Relaxed structures from a DFT study of interstitial Fe in In4AsP3 (P-43m)

They can include metastable forms and reference structures, such as a clean host or a free molecule. Learned potentials proposed many of the starting structures, and made any amorphous part.

A periodic cell (As6FeIn24P18, charge +2, atomic moments summing to 3.6 μB), relaxed in r2SCAN+rVV10 with forces of up to 0.13 eV/Å left:
49
Lattice="-5.9341 -5.9341 5.9341 -5.9341 5.9341 5.9341 -5.9341 0 -11.8683" pbc="T T T"
P -8.916 -0.018 -8.884
In -7.486 1.513 -7.44
As -5.923 0.05 -5.955
P -8.865 -3.011 -5.867
As -11.874 -0.012 -5.898
P -8.938 2.97 -5.942
In -10.55 -4.393 -4.4
In -7.447 -1.365 -4.408
In -10.38 1.521 -4.427
P -2.985 -0.011 -2.974
P -11.865 3.012 -2.993
P -11.925 -2.905 -2.907
P -8.927 0.05 -2.934
In -13.361 1.512 -1.605
In -10.344 -1.488 -1.492
In -4.411 -1.505 -1.49
In -7.42 1.512 -1.487
In -10.383 4.435 -1.492
In -7.456 -4.383 -1.368
As -5.939 -0.019 0.002
As -0.042 -0.005 -0.014
As -11.891 0.052 0.046
P -8.865 3.014 -0.026
P -8.93 -2.921 0.058
In -10.368 -4.418 1.537
In -13.376 -1.603 1.495
In -7.42 -1.491 1.548
In -1.55 -1.497 1.494
Fe -13.463 1.546 1.543
In -10.231 1.538 1.51
In -4.442 1.497 1.518
In -7.424 4.441 1.53
P -14.805 0.073 2.916
P -11.918 2.924 2.918
P -11.862 -2.962 2.992
P -5.946 -2.991 2.995
P -8.882 0.006 2.996
P -5.934 2.968 2.973
In -7.492 -4.422 4.436
In -10.362 -1.491 4.436
In -4.473 -1.494 4.425
In -7.414 1.508 4.442
P -8.931 -2.967 5.947
P -8.909 2.944 5.928
As -11.86 0.001 5.951
In -7.486 -1.498 7.44
In -10.373 1.526 7.449
P -8.927 0.008 8.901
In -10.378 -1.492 10.359

A periodic cell (As6FeIn24P18, charge +4), relaxed in r2SCAN+rVV10 with forces of up to 0.11 eV/Å left:
49
Lattice="-5.9341 -5.9341 5.9341 -5.9341 5.9341 5.9341 -5.9341 0 -11.8683" pbc="T T T"
In -7.513 1.501 -7.442
As -5.912 0.071 -5.973
As -11.857 -0.043 -5.883
P -8.944 2.967 -5.95
P -8.749 -3.113 -5.744
In -10.601 -4.381 -4.39
In -7.466 -1.294 -4.405
In -10.376 1.516 -4.446
P -2.984 -0.027 -2.996
P -11.846 3.033 -3.044
P -11.978 -2.891 -2.896
P -8.958 0.082 -2.898
P -5.918 2.967 -2.928
In -13.366 1.546 -1.683
In -10.333 -1.543 -1.531
In -7.401 1.508 -1.48
In -10.419 4.371 -1.451
In -4.343 -1.478 -1.436
In -7.496 -4.38 -1.298
As -5.949 -0.045 -0.003
As -0.043 0.01 -0.037
P -8.82 3.03 -0.026
P -8.964 -2.89 0.104
As -12.001 0.178 0.147
In -13.383 -1.66 1.513
In -1.546 -1.48 1.459
Fe -13.413 1.516 1.542
In -10.154 1.541 1.515
In -4.438 1.488 1.509
In -7.389 4.447 1.544
In -10.379 -4.426 1.554
In -7.416 -1.482 1.571
P -14.723 0.18 2.835
P -12.054 2.818 2.802
P -5.953 -3.019 2.985
P -8.865 0.006 3.022
P -2.97 -0.036 2.971
P -5.913 2.961 2.974
In -7.517 -4.42 4.432
In -10.366 -1.482 4.44
In -4.516 -1.475 4.363
In -7.37 1.5 4.442
P -8.943 -2.968 5.939
P -8.888 2.912 5.925
As -11.857 0.013 5.954
In -7.514 -1.493 7.426
In -10.371 1.527 7.444
P -8.936 0.013 8.89
In -10.371 -1.485 10.357

A periodic cell (As6FeIn24P18, atomic moments summing to 2 μB), relaxed in r2SCAN+rVV10 with forces of up to 0.17 eV/Å left:
49
Lattice="-5.9341 -5.9341 5.9341 -5.9341 5.9341 5.9341 -5.9341 0 -11.8683" pbc="T T T"
In -10.345 -1.539 -7.385
In -7.476 1.494 -7.445
P -8.912 2.966 -5.95
P -8.831 -3.032 -5.928
As -11.865 -0.008 -5.914
As -5.927 0.022 -5.949
In -10.47 -4.396 -4.401
In -7.469 -1.384 -4.394
In -10.383 1.548 -4.431
P -11.931 -2.947 -2.955
P -2.982 -0.017 -2.952
P -11.863 3.006 -2.978
P -5.933 2.965 -2.961
P -8.925 0.073 -2.948
In -10.317 -1.55 -1.555
In -13.331 1.484 -1.554
In -4.468 -1.537 -1.519
In -7.44 1.541 -1.486
In -10.338 4.479 -1.536
In -7.478 -4.373 -1.382
As -11.829 -0.033 -0.044
As -5.955 -0.012 -0.005
As -0.017 -0.009 -0.003
P -8.896 3.003 -0.013
P -8.923 -2.931 0.081
In -10.369 -4.438 1.538
In -13.343 -1.541 1.467
In -1.535 -1.503 1.503
In -10.314 1.48 1.46
In -4.44 1.494 1.506
In -7.443 4.43 1.525
In -7.422 -1.493 1.563
Fe -13.787 1.951 1.958
P -14.77 0.012 2.903
P -11.859 2.907 2.898
P -5.927 -2.978 2.994
P -8.889 0.011 2.987
P -2.994 -0.021 2.976
P -5.93 2.966 2.97
In -7.459 -4.434 4.43
In -10.371 -1.494 4.419
In -7.428 1.513 4.442
P -8.925 -2.971 5.927
As -11.875 -0.002 5.944
P -8.912 2.961 5.928
In -7.482 -1.501 7.429
In -10.371 1.514 7.442
P -8.911 0.006 8.888
In -10.358 -1.495 10.356

A periodic cell (As6FeIn24P18, charge -2), relaxed in r2SCAN+rVV10 with forces of up to 0.17 eV/Å left:
49
Lattice="-5.9341 -5.9341 5.9341 -5.9341 5.9341 5.9341 -5.9341 0 -11.8683" pbc="T T T"
In -7.507 1.464 -7.525
P -8.957 -2.957 -6.094
As -5.886 0.052 -6.027
P -8.959 2.867 -5.984
As -11.649 -5.74 -5.739
In -7.433 -1.498 -4.665
In -10.317 1.362 -4.394
In -9.675 -3.782 -3.743
P -12.021 -2.949 -3.023
P -2.944 -0.023 -2.986
P -11.902 2.868 -3.031
P -5.926 2.887 -3.048
P -6.082 -2.874 -2.928
P -8.858 -0.154 -2.924
Fe -8.126 -2.319 -2.168
In -13.463 1.467 -1.598
In -10.614 -1.479 -1.495
In -4.465 -1.49 -1.537
In -7.469 1.485 -1.539
In -10.425 4.306 -1.533
P -8.913 -2.893 -0.153
As -5.951 0.019 0.013
As -11.976 0.072 0.042
P -8.951 2.903 0.011
In -10.24 -4.411 1.405
In -13.401 -1.634 1.427
In -7.521 -1.503 1.456
In -4.425 1.516 1.51
In -7.471 4.366 1.492
In -10.49 1.573 1.606
P -6.027 -3.002 2.9
P -14.865 -0.223 2.928
P -2.985 -0.069 2.886
P -8.958 0.003 2.956
P -5.95 2.952 2.982
In -4.511 -1.533 4.312
In -10.394 -1.573 4.359
In -13.391 1.234 4.412
In -7.474 1.483 4.415
In -7.352 -4.56 4.474
In -4.531 4.465 4.506
P -8.933 -3.039 5.84
As -5.958 -0.041 5.899
P -8.899 2.991 5.901
As -11.823 -0.077 5.959
In -7.54 -1.537 7.338
In -7.335 4.464 7.324
In -10.361 1.544 7.419
P -8.981 -0.063 8.843

A periodic cell (As6FeIn24P18, charge -2, atomic moments summing to 1.9 μB), relaxed in r2SCAN+rVV10 with forces of up to 0.13 eV/Å left:
49
Lattice="-5.9341 -5.9341 5.9341 -5.9341 5.9341 5.9341 -5.9341 0 -11.8683" pbc="T T T"
In -7.523 1.461 -7.53
P -8.962 -2.973 -6.173
As -5.883 0.039 -6.05
P -8.964 2.864 -5.982
As -11.641 -5.732 -5.723
In -7.447 -1.535 -4.717
In -13.255 4.473 -4.537
In -10.315 1.369 -4.394
In -9.686 -3.787 -3.801
P -12.059 -2.976 -3.046
P -2.93 0.012 -2.967
P -11.902 2.857 -3.031
P -5.904 2.9 -3.032
P -6.001 -2.838 -2.945
P -8.821 -0.131 -2.907
Fe -8.102 -2.325 -2.227
In -13.467 1.445 -1.626
In -10.619 -1.548 -1.512
In -4.407 -1.487 -1.521
In -7.475 1.527 -1.529
In -10.413 4.262 -1.533
P -8.924 -2.854 -0.056
As -11.977 0.045 0.026
As -5.949 0.016 -0.012
P -8.931 2.926 0.057
In -10.268 -4.425 1.427
In -13.401 -1.655 1.439
In -7.502 -1.462 1.494
In -4.432 1.51 1.486
In -7.454 4.393 1.534
In -10.467 1.551 1.577
P -6.032 -2.993 2.914
P -14.901 -0.273 2.904
P -2.986 -0.061 2.867
P -8.951 0.024 2.985
P -5.94 2.94 2.985
In -4.505 -1.52 4.289
In -10.389 -1.555 4.375
In -13.473 1.237 4.377
In -7.466 1.501 4.446
In -7.34 -4.551 4.498
In -4.552 4.463 4.524
P -8.93 -3.028 5.845
As -11.863 -0.054 5.938
As -5.954 -0.05 5.905
P -8.893 2.984 5.946
In -7.558 -1.524 7.355
In -10.394 1.535 7.422
P -9.016 -0.072 8.847

A periodic cell (As6FeIn24P18, charge -4), relaxed in r2SCAN+rVV10 with forces of up to 0.23 eV/Å left:
49
Lattice="-5.9341 -5.9341 5.9341 -5.9341 5.9341 5.9341 -5.9341 0 -11.8683" pbc="T T T"
In -7.563 1.677 -7.371
In -9.939 -1.821 -7.109
As -6.102 -0.046 -5.972
P -8.75 3.278 -5.754
In -7.843 -1.868 -4.811
In -4.4 1.355 -4.612
In -10.316 1.638 -4.559
In -10.849 -4.307 -4.291
P -11.829 3.184 -3.186
P -6.046 -2.877 -3.08
P -2.965 -0.083 -3.082
P -8.877 0.004 -3.127
P -12.043 -2.684 -2.854
P -5.446 2.513 -2.559
In -13.346 1.681 -1.921
In -7.628 -4.411 -1.763
In -4.51 -1.495 -1.58
In -10.366 4.553 -1.562
In -10.338 -1.33 -1.502
In -7.516 1.377 -1.489
In -15.921 -0.917 -1.12
As -12.023 0.114 -0.177
P -8.93 -2.944 -0.06
As -0.27 0.091 -0.056
P -8.923 2.978 -0.07
As -5.954 -0.026 0.077
P -14.634 1.489 0.266
Fe -14.077 -0.483 0.824
In -10.514 1.554 1.398
In -1.702 -1.395 1.466
In -7.377 4.32 1.481
In -7.495 -1.536 1.552
In -4.486 1.586 1.602
In -12.657 -1.779 2.143
P -15.037 0.038 2.71
P -8.957 0.089 2.911
P -5.935 -2.875 3.024
P -3.048 0.069 3.047
P -5.808 3.172 3.09
In -7.56 -4.363 4.266
In -7.395 1.597 4.356
In -10.224 -1.41 4.562
As -12.034 0.027 5.789
As -5.829 0.024 5.78
P -8.99 2.987 5.864
P -8.849 -2.962 5.991
In -7.424 -1.33 7.332
In -10.586 1.597 7.313
P -9 0.128 8.646

A periodic cell (As6FeIn24P18, charge -4, atomic moments summing to 1.8 μB), relaxed in r2SCAN+rVV10 with forces of up to 0.18 eV/Å left:
49
Lattice="-5.9341 -5.9341 5.9341 -5.9341 5.9341 5.9341 -5.9341 0 -11.8683" pbc="T T T"
In -7.473 1.69 -7.412
In -9.791 -1.731 -7.334
As -6.034 -0.008 -5.977
P -8.781 3.139 -5.785
In -7.924 -1.642 -4.847
In -4.338 1.345 -4.573
In -10.341 1.563 -4.509
In -10.763 -4.367 -4.318
P -6.104 -2.836 -3.125
P -11.845 3.096 -3.112
P -2.962 -0.09 -3.006
P -8.877 0.045 -3.01
P -11.958 -2.7 -2.901
P -5.519 2.537 -2.609
In -13.762 1.928 -1.936
In -7.593 -4.382 -1.731
In -4.538 -1.548 -1.582
In -10.348 -1.336 -1.451
In -10.364 4.468 -1.519
In -7.508 1.408 -1.396
In -16.024 -1.156 -1.265
As -12.053 0.176 -0.255
As -0.208 0.035 -0.06
P -8.906 -2.939 -0.036
P -8.939 2.967 0.032
As -5.915 -0.032 0.094
P -14.508 1.659 0.435
Fe -14.191 -0.466 0.759
In -10.57 1.524 1.418
In -1.65 -1.442 1.49
In -7.396 4.356 1.51
In -7.486 -1.522 1.57
In -4.461 1.631 1.564
In -12.651 -1.77 1.987
P -15.004 -0.01 2.836
P -8.973 0.09 2.919
P -5.936 -2.877 3.028
P -2.957 0.182 2.955
P -5.852 3.119 3.075
In -7.524 -4.363 4.31
In -7.404 1.553 4.392
In -10.247 -1.443 4.516
As -5.769 -0.033 5.731
As -12.03 0.005 5.78
P -8.989 2.967 5.89
P -8.839 -2.925 5.977
In -7.376 -1.322 7.331
In -10.592 1.573 7.327
P -9.032 0.066 8.647

A periodic cell (As6FeIn24P18, charge -4, atomic moments summing to 2.9 μB), relaxed in r2SCAN+rVV10 with forces of up to 0.18 eV/Å left:
49
Lattice="-5.9341 -5.9341 5.9341 -5.9341 5.9341 5.9341 -5.9341 0 -11.8683" pbc="T T T"
P -8.966 0.058 -8.78
In -7.514 1.692 -7.412
In -10.003 -1.871 -7.084
As -6.016 0.031 -5.987
P -8.809 3.285 -5.841
In -7.785 -1.599 -4.765
In -10.695 -4.035 -4.733
In -10.347 1.674 -4.515
In -13.297 -1.284 -4.435
P -6.055 -2.872 -3.093
P -11.901 3.073 -3.055
P -2.967 -0.093 -3.029
P -8.923 0.06 -3.041
P -11.932 -2.777 -2.922
P -5.513 2.55 -2.603
In -13.854 1.96 -1.869
In -7.629 -4.419 -1.769
In -4.514 -1.55 -1.574
In -10.37 4.491 -1.56
In -10.34 -1.404 -1.469
In -7.511 1.414 -1.453
As -12.046 0.135 -0.283
As -0.124 0.01 -0.101
P -8.868 -2.948 -0.041
As -5.93 -0.031 0.05
P -8.959 2.956 -0.019
P -14.21 1.679 0.596
Fe -14.148 -0.512 0.781
In -10.28 -4.546 1.368
In -10.558 1.49 1.397
In -7.433 4.39 1.424
In -1.592 -1.366 1.536
In -4.385 1.51 1.536
In -7.465 -1.51 1.563
In -12.53 -1.489 2.225
P -15.116 0.073 2.755
P -8.983 0.051 2.935
P -5.962 2.967 2.918
P -5.939 -2.894 3.009
In -7.494 -4.411 4.305
In -7.479 1.542 4.433
In -10.189 -1.503 4.593
As -11.996 0.014 5.751
As -5.817 0.051 5.8
P -8.962 3.026 5.929
P -8.749 -2.966 6.035
In -10.569 1.575 7.323
P -9.08 0.048 8.728
In -10.375 -1.48 10.335

A periodic cell (As6FeIn24P18, charge -3, atomic moments summing to 1.1 μB), relaxed in r2SCAN+rVV10 with forces of up to 0.20 eV/Å left:
49
Lattice="-5.9341 -5.9341 5.9341 -5.9341 5.9341 5.9341 -5.9341 0 -11.8683" pbc="T T T"
In -7.513 1.464 -7.519
P -8.964 -2.969 -6.144
As -5.893 0.03 -6.029
P -8.971 2.862 -5.987
As -11.645 -5.74 -5.73
In -7.452 -1.54 -4.658
In -13.26 4.472 -4.534
In -10.308 1.36 -4.38
In -9.686 -3.798 -3.757
P -5.88 2.893 -3.05
P -12.073 -2.965 -3.05
P -2.928 0.017 -2.989
P -11.902 2.864 -3.029
P -6.056 -2.851 -2.9
P -8.826 -0.11 -2.909
Fe -8.147 -2.336 -2.186
In -4.416 -1.487 -1.552
In -13.463 1.46 -1.608
In -10.608 -1.51 -1.545
In -7.457 1.532 -1.538
In -10.41 4.266 -1.52
P -8.901 -2.839 -0.118
As -11.97 0.049 0.028
As -5.953 0 -0.011
P -8.935 2.904 0.055
In -10.23 -4.398 1.369
In -13.392 -1.665 1.431
In -7.528 -1.478 1.492
In -4.439 1.5 1.479
In -7.459 4.381 1.522
In -10.512 1.583 1.614
P -6.023 -2.988 2.913
P -14.885 -0.292 2.907
P -2.984 -0.056 2.87
P -8.951 0.039 2.983
P -5.934 2.941 2.984
In -4.495 -1.523 4.3
In -10.379 -1.557 4.363
In -13.447 1.228 4.381
In -7.462 1.501 4.447
In -7.332 -4.561 4.48
In -4.54 4.466 4.515
P -8.929 -3.042 5.834
As -11.852 -0.072 5.94
As -5.954 -0.051 5.909
P -8.897 2.993 5.937
In -7.571 -1.531 7.346
In -10.395 1.536 7.413
P -9.009 -0.057 8.843

A periodic cell (As6FeIn24P18, charge -3, atomic moments summing to 2.3 μB), relaxed in r2SCAN+rVV10 with forces of up to 0.28 eV/Å left:
49
Lattice="-5.9341 -5.9341 5.9341 -5.9341 5.9341 5.9341 -5.9341 0 -11.8683" pbc="T T T"
In -7.523 1.479 -7.547
P -8.997 -2.966 -6.16
As -5.883 0.062 -6.057
P -8.951 2.858 -5.987
As -11.647 -5.759 -5.732
In -7.419 -1.56 -4.727
In -13.276 4.469 -4.505
In -10.235 1.347 -4.318
In -9.66 -3.812 -3.776
P -12.056 -2.998 -3.099
P -5.912 2.897 -3.05
P -2.916 0.026 -2.969
P -11.909 2.851 -3.037
P -6.011 -2.828 -2.934
P -8.765 -0.261 -2.843
Fe -8.085 -2.38 -2.187
In -13.498 1.475 -1.636
In -10.664 -1.564 -1.516
In -4.421 -1.451 -1.532
In -7.491 1.515 -1.54
In -10.437 4.25 -1.519
P -8.925 -2.826 -0.081
As -5.944 0.043 0.002
As -11.991 0.087 0.008
P -8.941 2.919 0.064
In -10.242 -4.413 1.411
In -13.382 -1.646 1.409
In -7.505 -1.453 1.484
In -4.444 1.544 1.507
In -7.458 4.404 1.522
In -10.485 1.544 1.603
P -6.023 -2.982 2.901
P -14.921 -0.326 2.881
P -3.007 -0.033 2.875
P -8.952 0.016 2.977
P -5.965 2.959 2.997
In -4.529 -1.487 4.3
In -10.388 -1.568 4.356
In -13.491 1.177 4.381
In -7.327 -4.531 4.496
In -7.483 1.503 4.451
In -4.526 4.437 4.522
P -8.933 -3.022 5.844
As -11.832 -0.069 5.94
As -5.94 0.006 5.924
P -8.9 3.017 5.927
In -7.546 -1.504 7.328
In -10.37 1.55 7.417
P -9.012 -0.073 8.836

A periodic cell (As6FeIn24P18, charge -1, atomic moments summing to 1.3 μB), relaxed in r2SCAN+rVV10 with forces of up to 0.12 eV/Å left:
49
Lattice="-5.9341 -5.9341 5.9341 -5.9341 5.9341 5.9341 -5.9341 0 -11.8683" pbc="T T T"
In -7.524 1.467 -7.529
P -8.946 -2.95 -6.125
As -5.88 0.063 -6.058
P -8.961 2.878 -5.976
As -11.654 -5.738 -5.733
In -7.417 -1.498 -4.719
In -10.33 1.376 -4.406
In -9.767 -3.865 -3.867
P -12.023 -2.953 -3.017
P -6.017 -2.855 -2.993
P -2.945 -0.009 -2.973
P -11.901 2.875 -3.036
P -5.937 2.901 -3.025
P -8.849 -0.165 -2.924
Fe -8.1 -2.349 -2.211
In -13.461 1.461 -1.614
In -10.63 -1.513 -1.47
In -4.439 -1.493 -1.524
In -7.472 1.479 -1.528
In -10.421 4.299 -1.541
P -8.948 -2.879 -0.075
As -5.941 0.012 0
As -11.986 0.069 0.039
P -8.934 2.924 0.013
In -13.405 -1.626 1.437
In -10.29 -4.434 1.45
In -7.492 -1.485 1.476
In -4.425 1.517 1.499
In -7.464 4.378 1.518
In -10.439 1.538 1.56
P -6.027 -3.003 2.916
P -14.863 -0.21 2.938
P -2.985 -0.065 2.879
P -8.946 0.001 2.967
P -5.943 2.946 2.98
In -4.517 -1.518 4.308
In -10.386 -1.567 4.373
In -13.399 1.239 4.428
In -7.473 1.501 4.424
In -7.353 -4.554 4.489
In -4.55 4.466 4.519
P -8.921 -3.029 5.852
As -5.963 -0.034 5.897
P -8.905 2.982 5.925
As -11.829 -0.073 5.968
In -7.535 -1.52 7.35
In -7.337 4.473 7.321
In -10.368 1.536 7.435
P -8.991 -0.071 8.86

A periodic cell (As6FeIn24P18, charge -1, atomic moments summing to 2.7 μB), relaxed in r2SCAN+rVV10:
49
Lattice="-5.9341 -5.9341 5.9341 -5.9341 5.9341 5.9341 -5.9341 0 -11.8683" pbc="T T T"
In -7.53 1.445 -7.515
P -8.941 -2.981 -6.135
As -5.88 0.026 -6.04
P -8.969 2.885 -6
As -11.64 -5.732 -5.725
In -7.445 -1.525 -4.695
In -10.376 1.427 -4.447
In -9.728 -3.788 -3.804
P -12.059 -2.977 -3.021
P -2.936 0.001 -2.981
P -11.919 2.882 -3.03
P -5.927 2.913 -3.023
P -5.968 -2.911 -2.917
P -8.886 -0.057 -2.945
Fe -8.121 -2.22 -2.198
In -13.459 1.439 -1.622
In -10.637 -1.517 -1.515
In -4.398 -1.484 -1.506
In -7.457 1.508 -1.523
In -10.41 4.276 -1.544
P -8.891 -2.919 -0.051
As -11.983 0.04 0.043
As -5.943 0.006 -0.005
P -8.925 2.924 0.025
In -13.424 -1.648 1.441
In -10.311 -4.438 1.461
In -7.471 -1.49 1.501
In -10.425 1.522 1.544
In -4.426 1.514 1.496
In -7.45 4.387 1.516
P -6.013 -3.009 2.93
P -14.902 -0.232 2.905
P -2.987 -0.068 2.875
P -8.942 -0.002 2.968
P -5.941 2.942 2.975
In -4.49 -1.53 4.31
In -10.383 -1.558 4.384
In -13.439 1.225 4.364
In -7.461 1.49 4.423
In -7.342 -4.563 4.496
In -4.559 4.477 4.507
P -8.925 -3.037 5.845
As -11.847 -0.055 5.944
As -5.964 -0.062 5.895
P -8.886 2.974 5.929
In -7.332 4.483 7.319
In -7.556 -1.533 7.357
In -10.378 1.538 7.42
P -9.004 -0.069 8.847

A periodic cell (As6FeIn24P18, charge +1, atomic moments summing to 2.9 μB), relaxed in r2SCAN+rVV10 with forces of up to 0.19 eV/Å left:
49
Lattice="-5.9341 -5.9341 5.9341 -5.9341 5.9341 5.9341 -5.9341 0 -11.8683" pbc="T T T"
In -7.476 1.517 -7.454
As -5.923 0.059 -5.953
P -8.845 -2.979 -5.891
As -11.873 -0.001 -5.91
P -8.923 2.973 -5.945
In -10.463 -4.415 -4.397
In -7.451 -1.364 -4.422
In -10.373 1.526 -4.43
P -2.993 -0.022 -2.957
P -11.86 3.006 -2.988
P -11.903 -2.93 -2.942
P -8.928 0.047 -2.935
In -13.371 1.529 -1.588
In -10.37 -1.489 -1.496
In -4.45 -1.528 -1.486
In -7.428 1.522 -1.49
In -10.379 4.447 -1.494
In -7.475 -4.413 -1.413
P -8.921 -2.929 0.036
As -11.9 0.049 0.038
As -5.943 -0.002 0.009
As -0.026 0.003 -0.001
P -8.881 3.006 -0.016
In -10.353 -4.418 1.532
In -13.383 -1.58 1.517
In -7.43 -1.493 1.536
In -1.539 -1.493 1.505
In -10.274 1.534 1.509
In -4.438 1.503 1.522
In -7.435 4.441 1.528
Fe -13.487 1.582 1.59
P -11.917 2.949 2.907
P -11.854 -2.964 2.986
P -5.955 -2.986 2.985
P -14.818 0.017 2.952
P -8.89 0.01 2.989
P -2.992 -0.02 2.989
P -5.935 2.973 2.976
In -7.481 -4.432 4.435
In -10.362 -1.49 4.437
In -7.425 1.516 4.444
In -4.461 -1.527 4.45
P -8.922 -2.967 5.944
As -11.866 0.006 5.947
P -8.909 2.954 5.94
In -7.47 -1.498 7.436
In -10.373 1.52 7.453
P -8.917 0.004 8.902
In -10.374 -1.489 10.365

A periodic cell (As6FeIn24P18, charge +3, atomic moments summing to 4.3 μB), relaxed in r2SCAN+rVV10:
49
Lattice="-5.9341 -5.9341 5.9341 -5.9341 5.9341 5.9341 -5.9341 0 -11.8683" pbc="T T T"
In -7.497 1.509 -7.444
As -5.909 0.065 -5.969
As -11.871 -0.025 -5.902
P -8.944 2.968 -5.945
P -8.834 -3.023 -5.837
In -10.559 -4.394 -4.407
In -7.448 -1.322 -4.418
In -10.387 1.513 -4.439
P -2.987 -0.015 -2.973
P -11.856 3.023 -3.011
P -11.944 -2.909 -2.917
P -8.942 0.062 -2.922
P -5.924 2.968 -2.928
In -13.37 1.534 -1.647
In -10.338 -1.528 -1.525
In -4.396 -1.498 -1.474
In -7.419 1.508 -1.478
In -10.387 4.415 -1.486
In -7.469 -4.392 -1.323
As -5.943 -0.027 0.002
As -0.043 -0.002 -0.024
P -8.858 3.019 -0.02
P -8.943 -2.905 0.078
As -11.921 0.072 0.057
In -10.368 -4.42 1.549
In -13.382 -1.64 1.511
In -1.554 -1.486 1.483
Fe -13.391 1.514 1.519
In -10.21 1.53 1.509
In -4.442 1.495 1.516
In -7.418 4.441 1.546
In -7.416 -1.482 1.562
P -14.779 0.103 2.903
P -11.964 2.91 2.898
P -5.95 -2.993 2.997
P -8.883 0.009 3.009
P -2.981 -0.021 2.981
P -5.927 2.966 2.976
In -7.499 -4.417 4.438
In -10.364 -1.487 4.442
In -4.474 -1.494 4.412
In -7.402 1.512 4.444
P -8.938 -2.967 5.947
P -8.905 2.939 5.927
As -11.857 0 5.965
In -7.498 -1.492 7.43
In -10.376 1.538 7.451
P -8.935 0.011 8.895
In -10.377 -1.489 10.357

A periodic cell (As6FeIn24P18, charge +2, atomic moments summing to 3.6 μB), relaxed in r2SCAN+rVV10 with forces of up to 0.30 eV/Å left:
49
Lattice="-5.9341 -5.9341 5.9341 -5.9341 5.9341 5.9341 -5.9341 0 -11.8683" pbc="T T T"
P -8.87 -0.029 -8.88
In -10.332 -1.507 -7.416
In -7.451 1.497 -7.423
In -10.334 4.412 -7.403
P -8.895 -2.985 -5.917
As -11.834 -0.037 -5.889
As -5.888 0.023 -5.939
P -8.882 2.934 -5.895
In -7.424 -1.501 -4.511
In -10.351 -4.419 -4.398
In -13.378 -1.507 -4.402
In -10.362 1.496 -4.403
In -4.427 1.478 -4.361
In -13.314 4.423 -4.389
P -11.886 -2.989 -2.955
P -2.898 0.025 -2.951
P -5.938 -2.913 -2.893
P -14.823 -0.015 -2.936
P -8.826 -0.037 -2.872
P -11.839 2.937 -2.916
Fe -7.462 -1.666 -1.45
In -10.497 -1.49 -1.494
In -4.266 -1.498 -1.461
In -13.378 1.499 -1.492
In -7.409 1.603 -1.46
In -10.345 4.401 -1.479
P -8.844 -2.931 -0.025
As -17.76 -0.013 0.034
As -5.905 -0.02 0.015
As -11.886 0.029 0.075
P -8.881 2.995 0.066
In -13.373 -1.538 1.527
In -10.301 1.487 1.536
In -7.382 -1.477 1.641
In -4.363 1.516 1.558
In -7.379 4.42 1.555
P -5.894 -2.988 3.013
P -11.818 -2.941 2.99
P -14.851 -0.041 2.962
P -8.88 0.014 3.036
P -5.895 2.948 2.999
In -13.354 1.334 4.428
In -7.388 -4.43 4.484
In -10.318 -1.515 4.477
In -7.372 1.501 4.48
P -8.871 -2.985 5.956
As -11.809 -0.011 5.989
P -8.829 2.949 5.982
In -10.316 1.52 7.482

A periodic cell (As6FeIn24P18, charge +1, atomic moments summing to 2.8 μB), relaxed in r2SCAN+rVV10 with forces of up to 0.20 eV/Å left:
49
Lattice="-5.9341 -5.9341 5.9341 -5.9341 5.9341 5.9341 -5.9341 0 -11.8683" pbc="T T T"
P -8.881 -0.031 -8.876
In -10.356 -1.505 -7.413
In -7.439 1.512 -7.444
In -10.357 4.42 -7.438
P -8.897 -2.966 -5.933
As -11.866 -0.021 -5.905
As -5.91 0.035 -5.937
P -8.904 2.953 -5.942
As -11.839 5.923 -5.91
In -7.459 -1.461 -4.473
In -10.361 -4.394 -4.418
In -10.364 1.517 -4.425
In -13.339 4.427 -4.398
P -11.889 -2.958 -2.971
P -8.904 0.009 -2.963
P -2.908 0.023 -2.982
P -5.997 -2.921 -2.947
P -11.867 2.945 -2.949
In -10.424 -1.462 -1.527
In -4.285 -1.469 -1.493
In -13.388 1.502 -1.504
In -7.469 1.543 -1.519
In -10.388 4.408 -1.487
Fe -6.902 -2.098 -0.958
P -8.904 -2.921 -0.057
As -11.88 0.031 0.032
As -5.954 0.03 0.004
P -8.913 2.974 0.026
In -10.335 -4.416 1.525
In -13.375 -1.528 1.481
In -7.421 4.383 1.529
In -10.361 1.521 1.55
In -4.384 1.484 1.562
In -7.459 -1.472 1.661
P -14.884 -0.058 2.931
P -11.867 -2.962 2.962
P -5.923 -2.97 3.003
P -8.937 0.021 3.042
P -5.925 2.934 2.987
In -13.398 1.285 4.421
In -7.406 -4.439 4.469
In -10.37 -1.552 4.459
In -7.413 1.497 4.47
P -8.903 -3.001 5.945
As -11.835 -0.042 5.987
P -8.868 2.968 5.966
In -7.47 -1.511 7.446
In -10.354 1.527 7.46
P -8.913 0 8.907

A periodic cell (As6FeIn24P18, atomic moments summing to 2 μB), relaxed in r2SCAN+rVV10 with forces of up to 0.15 eV/Å left:
49
Lattice="-5.9341 -5.9341 5.9341 -5.9341 5.9341 5.9341 -5.9341 0 -11.8683" pbc="T T T"
In -7.448 -1.499 -10.351
In -7.482 1.44 -7.458
P -8.876 -2.939 -6
P -8.916 2.94 -5.951
As -5.926 0.012 -5.859
In -10.373 -4.43 -4.64
In -7.477 -1.524 -4.402
In -10.373 1.481 -4.447
P -11.81 -2.973 -2.951
P -8.911 0.011 -2.956
P -2.985 -0.007 -2.962
P -11.895 2.928 -2.995
P -5.941 -2.954 -2.949
P -5.96 2.997 -2.932
Fe -10.761 -4.82 -2.088
In -7.425 -4.402 -1.468
In -10.354 -1.48 -1.47
In -4.433 -1.505 -1.494
In -13.367 1.469 -1.52
In -7.463 1.52 -1.494
In -10.428 4.389 -1.537
P -8.911 -2.959 0.037
As -11.893 -0.007 0.036
As -5.965 -0.014 -0.007
P -8.941 2.977 -0.01
In -13.433 -1.522 1.52
In -7.449 -1.499 1.541
In -10.381 1.52 1.519
In -4.464 1.498 1.48
In -7.474 4.427 1.498
In -10.375 -4.393 1.572
P -3.017 -0.012 2.94
P -5.97 2.94 2.938
P -5.944 -2.987 2.97
P -8.916 0.015 2.982
P -14.838 0.075 2.98
In -7.461 -4.443 4.409
In -10.37 -1.487 4.444
In -4.462 -1.505 4.404
In -7.452 1.503 4.448
In -4.437 4.375 4.38
P -8.915 -2.99 5.925
As -5.959 -0.036 5.947
P -8.909 2.969 5.944
As -5.963 5.876 5.86
As -11.87 0.002 5.965
In -7.459 -1.565 7.455
In -10.35 1.504 7.457
P -8.904 -0.03 8.902
